| Formula | Space group | System | Method | Result |
|---|---|---|---|---|
| Y2Ni4Ga3 | Cmce | (101) surface plane, no spin | r2SCAN | work function 4.07 eV |
| Bi2Mg8Te5 | I-4m2 | - | HSE06 | theoretical smallest direct band-gap energy E_g,dir 1.55 eV; theoretical band-gap energy (incl. SOC) 0.98 eV |
| Sr3Y8CuF32 | P1 | - | r2SCAN0 | ρ 4.78 g cm⁻³; energy relative to the most stable decomposition products 56 meV/atom |
| PbThO4 | Pca21 | - | HSE06+D3 | theoretical smallest direct band-gap energy E_g,dir 2.31 eV; theoretical band-gap energy (incl. SOC) 2.18 eV; ρ 10.07 g cm⁻³; energy relative to the most stable decomposition products 35 meV/atom |
| CsGa3Th3Te3 | P-31m | - | r2SCAN+rVV10 | heat of formation -1.10 eV atom⁻¹ |
| Ba7EuZr2Ti6O24 | R3m | - | HSEsol | ρ 6.33 g cm⁻³; energy relative to the most stable decomposition products 8 meV/atom |
| CsFeSiO4 | Pna21 | - | r2SCAN+U | ρ 3.83 g cm⁻³; energy relative to the most stable decomposition products -30 meV/atom |
| Zr3Nb2Ga3B | P63/mcm | - | r2SCAN | G 65 GPa; Young's modulus (Y) 169 GPa |
| GaHf3N2 | P63/mmc | - | r2SCAN | ρ 12.44 g cm⁻³; energy relative to the most stable decomposition products 52 meV/atom; atomization energy per atom 6.68 eV atom⁻¹; Fermi-level density of states 0.36 per eV per atom |
| Ba24HgHf5O36 | P-1 | - | r2SCAN0 | heat of formation -2.96 eV atom⁻¹ |
| KSc22C17 | P-1 | - | r2SCAN | surface energy of the most stable facet and termination 0.89 J/m² |
| CuAu2TaS4 | P-42m | - | r2SCAN | net magnetic moment μ 0.00 μB/atom |
| KSc3O5 | Pnma | (100) surface plane | r2SCAN | E_vac − E_VBM 5.03 eV |
| lead disulfide | I4/mcm | - | HSE06 with spin-orbit coupling | theoretical bandgap 0.25 eV |
| MgBeSiO4 | R3 | no spin | r2SCAN | heat of formation -3.02 eV atom⁻¹ |
| TlIn16Se7S16 | Pmm2 | no spin | HSEsol | heat of formation -0.59 eV atom⁻¹ |
| LiBaAgSiO4 | I-4 | - | r2SCAN | ρ 5.38 g cm⁻³; energy relative to the most stable decomposition products 39 meV/atom; atomization energy per atom 5.24 eV atom⁻¹ |
| Ta2BSe2 | R-3m | - | r2SCAN+rVV10 | mean atomic volume 17.4 Å³ per atom |
| CaMg3Te4 | R-3m | - | r2SCAN | heat of formation -1.22 eV atom⁻¹ |
| TiGeSi10N16 | Pm | - | r2SCAN | G 107 GPa; Young's modulus (Y) 279 GPa |
| Zr2N | Fd-3m | - | r2SCAN | theoretical bandgap 0.00 eV |
| Ba24Ir(BO3)8P7 | P-3m1 | - | HSE06 | theoretical band-gap energy (incl. SOC) 1.85 eV |
| Zr18SnC17 | P-31m | - | r2SCAN | ρ 6.65 g cm⁻³; atomization energy per atom 7.39 eV atom⁻¹; Fermi-level density of states 0.167 per eV per atom |
| SrLaMgSbO6 | P21 | - | HSE06 | theoretical smallest direct band-gap energy E_g,dir 5.63 eV; ρ 6.16 g cm⁻³; energy relative to the most stable decomposition products -36 meV/atom |
| Cu2WO4 | I41/amd | - | r2SCAN+U+rVV10 | ρ 6.34 g cm⁻³; energy relative to the most stable decomposition products 159 meV/atom |
| NaBa2Ca2B3N6 | C2/m | (010) surface plane | r2SCAN | surface energy per unit area 1.04 J/m² |
| Sc4P3 | R-3m | (0001) surface plane | r2SCAN | surface energy per unit area 1.15 J/m² |
| gallium chloride | C2/m | - | r2SCAN | splitting between the lowest and next conduction bands at the conduction band minimum 0.30 eV; minimum VB1–VB2 splitting over states near the VBM 0.00 eV; effective hole mass m_h* along the direction of smallest mass 2.90 m₀; highest hole effective mass in any crystal direction 11.15 m₀; splitting between the spin-up and spin-down valence band maxima 0.00 eV; energy separation between the highest and second-highest valence bands at the VBM k-point 0.10 eV |
| YbPtAuIn | F-43m | - | PBEsol | ρ 14.59 g cm⁻³; energy relative to the most stable decomposition products 74 meV/atom; Fermi-level density of states 0.92 per eV per atom |
| Au2CuAl | Fm-3m | - | PBEsol | net magnetic moment μ 0.00 μB/atom |
| X2-scandium monosilicate | - | (10-1) surface plane, slab: large | the study of adsorption in HSE06+D4 (starting from r2SCAN's structures) | ΔE_ads(OH) at the HSE06-D4 level 1.82 eV |
| HoY3Ti4O14 | C2/c | - | r2SCAN | heat of formation -3.65 eV atom⁻¹ |